Crystal & Case & Functional & Remark & Initial-state Zn 1s core-level shift (CLS) from the mean Zn binding energy in the defect-free film [eV] & Initial-state chemical shift of the Zn 1s XPS binding energy from the same atom's defect-free value [eV] \\
\hline
amorphous Ga-Zn-O with Ga:Zn = 1:2 & Zn atom (neighbours O at 1.85, 1.87 and 2.02 Å; nearest metal Zn at 2.80 Å; 2.31 Å from the defect) at an O vacancy (charge +2; the missing O was bonded to 1 Ga and 3 Zn; nearest metals Ga at 2.1 Å, Zn at 2.3 Å, Zn at 2.4 Å, Zn at 2.5 Å and Zn at 3.2 Å) & r²SCAN & not checked against measurements; a learned potential made the glass; without the cell's charged background, about 0.2 eV higher per unit of positive charge; with the core hole its sign may differ & 0.96 & 0.98 \\
amorphous InGaZnO_x (In/Ga/Zn molar ratio 2/1/3) & Zn atom (bonded to 4 O; 3.82 Å from the defect) at an O vacancy (charge +2; the missing O was bonded to 3 In and 1 Zn; nearest metals Zn at 2.1 Å, In at 2.2 Å, In at 2.4 Å, In at 2.6 Å and In at 3.5 Å) & r²SCAN & not checked against measurements; a learned potential made the glass; includes a lasting rearrangement of the glass; without the cell's charged background, about 0.2 eV higher per unit of positive charge; with the core hole its sign may differ & 0.43 & 0.11 \\
amorphous Ga-Zn-O with Ga:Zn = 1:5 & Zn atom (bonded to 4 O; 3.78 Å from the defect) (the higher in shift of 2 such) at an O vacancy (charge +2; the missing O was bonded to 1 Ga and 2 Zn; nearest metals Zn at 2.0 Å, Zn at 2.7 Å, Ga at 2.7 Å, Zn at 2.8 Å and Zn at 3.0 Å) & r²SCAN & not checked against measurements; a learned potential made the glass; includes a lasting rearrangement of the glass; without the cell's charged background, about 0.2 eV higher per unit of positive charge; with the core hole its sign may differ & 0.27 & -0.14 \\
amorphous In-Zn-O with In:Zn = 1:5 & Zn atom (bonded to 5 O; 3.33 Å from the defect) at two interstitial H from a split H2 (charge 0; as one H on metal and a hydroxyl; the metals nearest to either H are Zn at 1.7 Å, Zn at 1.7 Å, Zn at 2.3 Å, Zn at 2.4 Å and Zn at 2.6 Å) & r²SCAN & not checked against measurements; a learned potential made the glass; with the core hole its sign may differ & 0.13 & -0.18 \\